Computed values

We ran r²SCAN+SOC on In5AlAs2Sb4 [P3m1] (-1% biaxial strain in the (0001) plane) and found that its average volume per atom is 31.5 Å3/atom. When monoclinic Cl1 I3 Pb1 Tl2 [Cm] is calculated with PBEsol, the hole effective mass (harmonic mean over directions) is 1.030 m_e, the shear modulus (VRH average) is 3.03 GPa, the aggregate Young's modulus Y (VRH) is 8.29 GPa, the highest Γ-point phonon frequency of the simulation cell is 150.9 cm^-1, the ν (Hill average) is 0.370 and the longitudinal sound velocity vl (polycrystalline) is 1.582 km/s.